Crystal & Symmetry & Functional & Remark & Result \\
\hline
CsRb2GaF6 & P-1 & GGA-PBEsol & doubtful & hole eff. mass (directional harmonic avg.) 4.169 m0 \\
Sr2Sc2O2S3 & C2/m & r²SCAN & - & hole eff. mass (directional harmonic avg.) 0.670 m0 \\
Sr2La2Ag2Se3S3 & Cm & GGA-PBEsol & - & hole eff. mass (directional harmonic avg.) 0.473 m0; modulus of rigidity (Hill average) 23.23 GPa; Young's modulus E in the Hill approximation 60.40 GPa; highest zone-center phonon frequency of the computed cell 289.3 1/cm; energy of mixing ΔE$_{mix}$ (reference states: SrLaAgSe$_3$ and SrLaAgS$_3$, both in space group C2/m) 18.73 meV atom⁻¹; isotropic Poisson ratio (VRH) 0.300 \\
Na$_2$ZnSnSeS$_3$ & Cm & r²SCAN & doubtful & hole eff. mass (directional harmonic avg.) 1.351 m0 \\
K$_5$AuO$_2$Se & P4/mmm & MVS & doubtful & hole eff. mass (directional harmonic avg.) 2.470 m0 \\
magnesium hafnate & Cmcm & r²SCAN & - & hole eff. mass (directional harmonic avg.) 0.880 m0 \\
CaHg$_3$F$_8$ & Pm$\bar{3}$m & DFT-LDA & doubtful & hole eff. mass (directional harmonic avg.) 2.329 m0 \\
Ag$_2$LaYSe$_4$ & P2/m & LDA (VWN) & doubtful & hole eff. mass (directional harmonic avg.) 0.518 m0 \\
Cu2CoSiS4 & Pc & r²SCAN & not the ground state; doubtful & hole eff. mass (directional harmonic avg.) 0.767 m0 \\
Y2Sc2InN5 & R3m & r²SCAN+D3(BJ) & - & hole eff. mass (directional harmonic avg.) 0.432 m0 \\
ZnAl2SnO6 & R3 & GGA-PBEsol & - & hole eff. mass (directional harmonic avg.) 1.980 m0; modulus of rigidity (Hill average) 101.4 GPa; Young's modulus E in the Hill approximation 259.8 GPa; elastic constant C$_{11}$ 381.5 GPa; elastic constant C$_{12}$ 158.4 GPa \\
RbMg$_4$Bi$_3$ & P4/mmm & TASK & - & hole eff. mass (directional harmonic avg.) 0.515 m0 \\
Sc$_3$InY$_2$N$_6$ & P3m1 & BLYP & - & hole eff. mass (directional harmonic avg.) 0.578 m0 \\
CsMg4P3 & P4/mmm & DFT-LDA & - & hole eff. mass (directional harmonic avg.) 0.583 m0 \\
Rb$_3$SbTe$_3$ & R3m & MGGAC & - & hole eff. mass (directional harmonic avg.) 0.924 m0 \\
PbSiS2Se2 & C2 & GGA-PBEsol & doubtful: the gap is so narrow that the bands may be inverted & hole eff. mass (directional harmonic avg.) 0.386 m0 \\
In$_2$GaAl$_2$N$_5$ & R3m & r²SCAN+SOC & - & hole eff. mass (directional harmonic avg.) 0.480 m0 \\
lithium metastannate & Cmc2$_1$ & mTASK & - & hole eff. mass (directional harmonic avg.) 1.965 m0 \\
Sc2InGaO6 & P-3m1 & GGA-PBEsol & - & hole eff. mass (directional harmonic avg.) 0.679 m0; modulus of rigidity (Hill average) 44.16 GPa; Young's modulus E in the Hill approximation 121.8 GPa; elastic constant C$_{11}$ 250.6 GPa; elastic constant C$_{12}$ 210.1 GPa \\
CsRbSn$_2$Br$_6$ & R32 & r²SCAN+D3(BJ)-ATM & - & hole eff. mass (directional harmonic avg.) 0.106 m0; highest zone-center phonon frequency of the computed cell 155.4 1/cm \\
CdAl$_4$Sb$_4$Te & R3m & LAK & - & hole eff. mass (directional harmonic avg.) 0.224 m0 \\
Lu3ScC2Cl4 & Pm & r²SCAN+D3(BJ) & doubtful & hole eff. mass (directional harmonic avg.) 0.979 m0 \\
InBN$_2$ & P$\bar{4}$m2 & MS2 & - & hole eff. mass (directional harmonic avg.) 0.309 m0 \\
CaCAs2 & R-3m & DFT-LDA & - & hole eff. mass (directional harmonic avg.) 0.147 m0; elastic constant C$_{11}$ 35.06 GPa; elastic constant C$_{12}$ 28.74 GPa; elastic constant C$_{13}$ 30.35 GPa; elastic constant C$_{33}$ 69.29 GPa \\